## trigonal ordered GaSe₀.₅S₀.₅ in P3̄m1, #164, two-dimensional structure, 2 layers
PBE+D3(BJ) results
cleavage energy: 0.29 J m⁻²

## monoclinic TiVHf₂Si₄ in Pm, #6, tungsten substitutional on vanadium, 1 in 4
DFT-PBEsol results
ΔE_sub: 0.70 eV

## orthorhombic Si₅CGe₄ in Imm2, #44, (100) surface plane, 3.7 Å film
DFT-PBEsol results
γ_surf: 0.92 J m⁻²

## RuAs in Pnma, (001) surface, 9.5 Å film
SevenNet-l3i5 (machine-learned potential) results
γ_surf: 1.04 J m⁻²